DFT results

compound & symmetry & case & method & remark & result \\
\hline
ZnHg4SeTe4 & R3m & - & PBEsol0 & - & calculated bandgap energy 0.5 eV \\
MnP-type FeP & Pnma & -1.5% biaxial strain in the (001) plane, other dimensions held & PBE & doubtful & D(E) averaged from about 0.2 eV below to about 0.2 eV above EF 0.222 states/eV per atom; energy difference ΔE with respect to the unstrained lattice 8.072 meV per atom \\
Na6S5O & P31m & -1.5% biaxial strain in the (0001) plane, other dimensions held & PBEsol & - & calculated Eg (direct) 1.269 eV \\
CdSbSnBr & Pmmn & - & r²SCAN & - & calculated bandgap energy 0.0 eV \\
Cu6AgCo & P4/mmm & - & PBE & - & a 3.704 Å; c-axis lattice parameter 7.307 Å; crystal density 9.076 g/cc; mean nearest-neighbor separation 2.549 Å; shortest Ag nearest-neighbour distance 2.619 Å; largest Ag–ligand distance in the first coordination shell 2.680 Å \\
zinc-blende GeC & F-43m & - & PBEsol & - & bulk modulus B 186 GPa \\
TiInCN & R3m & - & PBEsol & doubtful: it includes the strain energy of another functional's geometry & formation energy per atom -0.3 eV per atom \\
WHfO5 & I4mm & - & rSCAN & doubtful: it includes the strain energy of another functional's geometry & formation energy per atom -2.8 eV per atom \\
beta-HgCu2I4 & - & +2.4% uniaxial strain along [110] & PBE & - & hole effective mass (harmonic mean over directions) 0.489 m0; energy difference ΔE with respect to the unstrained lattice 1.569 meV per atom; uniaxial stress σ (positive in tension) 0.627 GPa \\
rock-salt YSe & Fm-3m & -3% biaxial strain in the (001) plane & MACE-MPA-0 (machine-learned potential) & - & lowest optical phonon frequency at Γ (imaginary shown as negative) 161.7 cm-1 \\
NbHf4CrN6 & P-3m1 & +2.4% uniaxial strain along [0001] & HSEsol & - & magnetic moment per atom 0.2 Bohr magnetons per atom \\
ZrSnTiSe6 & Cm & - & PBE+D3(BJ) & - & formation energy per atom -0.9 eV per atom \\